Simulation summary

[r²SCAN] monoclinic CuPt2S4 [P2/m, monoclinic], (001) surface, half a plane of Pt termination above Cu: displacement of surface platinum atoms away from the middle of the slab = -0.13 Å
[r²SCAN] hexagonal Ba(ClO4)2·3H2O [P6_3/m, hexagonal], (10-12) surface, O (out of OH2) termination above OH (out of ClO3H), ClO2 (out of ClO3H), O, 2 O, 2 H (out of OH2) and Cl: displacement of surface oxygen atoms away from the middle of the slab = -1.10 Å
[r²SCAN+rVV10] Ba2Bi [I4/mmm], (101) surface, ending in half a plane of Ba over Ba and Bi: displacement of surface barium atoms away from the middle of the slab = 0.38 Å
[r²SCAN] orthorhombic CuLa3 [Cmcm, orthorhombic], (021) surface, La termination above LaCu: displacement of surface lanthanum atoms away from the middle of the slab = -0.38 Å